Simulation summary

At the r2SCAN+rVV10 level, monoclinic magnesium manganese chromium telluride Mg2MnCrTe4 (space group C2) shows a density of 4.37 g/cc and an E_coh per atom of 3.24 eV per atom.
According to r²SCAN, monoclinic ordered Cd0.5Zn0.5SiO3 (space group C2/c) has a density of 4.89 g/cc, a decomposition energy ΔEd (compound minus competing phases) of 20 meV per atom and an E_coh per atom of 5.30 eV per atom.
According to r²SCAN, orthorhombic tin tungstate has a density of 7.36 g/cc, a decomposition energy ΔEd (compound minus competing phases) of 2 meV per atom and an E_coh per atom of 5.79 eV per atom.
At the r²SCAN level, monoclinic lithium beryllium boride LiBeB (space group P21/m) shows a density of 1.39 g/cc and a N(EF) of 0.10 per eV per atom.